{"compound": "RhNi4", "space_group": "I4/mmm", "system": "(101)-oriented surface, t_film = 10.0 Å", "method": "DFT (r2SCAN)", "surface energy per unit area [J m-2]": 2.34}
{"compound": "YCu2Ga2", "space_group": "P4/nmm", "method": "r2SCAN+SOC", "formation energy per atom [eV/atom]": -0.50}
{"compound": "Nb2Mo3S7Se3", "space_group": "Cm", "method": "optB88-vdW", "N(E) within ~0.4 eV of EF [states/eV per atom]": 0.277}
{"compound": "Pd2Si", "space_group": "P31m", "system": "Ge substituting for Pd (Ge_Pd) (4-fold site), 1/18 substitution", "method": "rev-vdW-DF2", "remark": "doubtful: it includes the strain energy of another functional's geometry", "substitution energy E_sub [eV]": 2.96}
{"compound": "InGa2N2As", "space_group": "P3m1", "method": "DFT (PBEsol)", "lowest ω_opt(Γ) (< 0 if imaginary) [1/cm]": 56.54}
{"compound": "Ta4WTe10", "space_group": "Cm", "system": "Br substituting for Te (Br_Te) (site 5 of 10), 1/30 substitution", "method": "r2SCAN+rVV10", "N(E) within ~0.4 eV of EF [states/eV per atom]": 0.553}
{"compound": "CdGa4Bi4S", "space_group": "R3m", "method": "DFT (r2SCAN)", "formation energy per atom [eV/atom]": -0.16}
{"compound": "ZnAlSbTe", "space_group": "R3m", "method": "DFT (PBEsol)", "bulk modulus B [GPa]": 51}
{"compound": "Sn2Te5", "space_group": "C2/m", "method": "SCAN", "remark": "doubtful: it includes the strain energy of another functional's geometry", "formation energy per atom [eV/atom]": -0.07}
{"compound": "Pd2Sn3", "space_group": "P63/mmc", "method": "PET-OMat-S (machine-learned potential)", "Hill shear modulus [GPa]": 21.85, "aggregate Young's modulus Y (VRH) [GPa]": 60.26, "second-order elastic constant C11 [GPa]": 104.8, "second-order elastic constant C12 [GPa]": 83.69, "second-order elastic constant C13 [GPa]": 58.97, "second-order elastic constant C33 [GPa]": 133.8}
{"compound": "CdSnPSb", "space_group": "P1", "method": "hybrid DFT (HSE06)", "theoretical largest energy gap near the Fermi level [eV]": 0.635, "theoretical E_LUMO − E_HOMO [eV]": 0.635}
{"compound": "TiSiO4", "space_group": "P-421m", "system": "(001)-oriented surface, t_film = 11.4 Å", "method": "hybrid DFT (HSE06)", "CBM depth below vacuum [eV]": 2.65}
{"compound": "4H-SiC", "space_group": "P63mc", "system": "Ni substituting for Si (Ni_Si) (site 2 of 2), 1/16 substitution", "method": "WC", "remark": "doubtful: the moment doesn't fit the electron count, so bands are partly filled on this k-mesh", "M_tot per cell [μB]": 0.812, "maximum local spin moment [μB]": 0.350}
{"compound": "NbGe2", "space_group": "P3212", "system": "Cd substituting for Ge (Cd_Ge), 1/18 substitution", "method": "DFT (r2SCAN)", "cell length a [Å]": 4.997, "cell length c [Å]": 6.823, "average distance from the impurity site to the 10 nearest atoms [Å]": 2.850, "ΔV_atom/V_atom [%]": 1.318}
{"compound": "Sn2GeSi2", "space_group": "C2/m", "system": "P substituting for Ge, 1 in 6", "method": "optB86b-vdW", "remark": "doubtful: it includes the strain energy of another functional's geometry", "substitution energy E_sub [eV]": 0.21}
{"compound": "α-GaF3", "system": "(10-10)-oriented surface, t_film = 7.2 Å", "expt.": "bulk GaF3 (rhombohedral, R-3c): band gap 9.6 eV", "method": "HISS", "theoretical band gap [eV]": 7.82}